Computed values

Calculations on CuMgO2 (P21/m) with HSE06 hybrid DFT yield a calculated band gap of 3.53 eV.
With r2SCAN+rVV10, we obtain for BaAuSbTe3 (P21/m) an atomic volume of 32.9 Å^3/atom.
Calculations on CaSn7 (Fm-3m) with r2SCAN meta-GGA yield a Re εr at 633 nm wavelength of -35 and an imaginary permittivity ε″ at 633 nm of 22.
Calculations on YSc2In (I-4m2) with r2SCAN meta-GGA yield a saturation magnetic polarisation Js of 0.24 T and a spin polarisation P(EF) of 39 %.
Calculations on CaAu3Ga4 (P4/mmm) with r2SCAN meta-GGA yield an atomic volume of 19.9 Å^3/atom.
Calculations on struvite-type NH4NiPO4·6H2O with r2SCAN+U+rVV10 yield a slope of ln(magnetic moment) vs. ln(volume) of -0.02 and a K of 54.8 GPa.
Calculations on Ni8GaGe2 (C2/m) with r2SCAN meta-GGA yield an unscreened intraband plasma energy of 4.30 eV, a smallest principal value of unscreened ħω_p of 4.06 eV, a lowest bulk plasmon energy of 18.13 eV, a −ε1/ε2 at 633 nm of 0.44, a solar energy absorption of an opaque layer of 38 % and a daylight transmittance of a 10 nm film of 31 %.
With r2SCAN+rVV10, we obtain for Cs3In2Br7 (I4/mmm) a volume-normalised absorption cross-section of a small spherical particle in water over 400–700 nm of 0.58 μm²/μm³ and a volume-normalised absorption cross-section of a small spherical particle in water over 700–1350 nm of 22 μm²/μm³.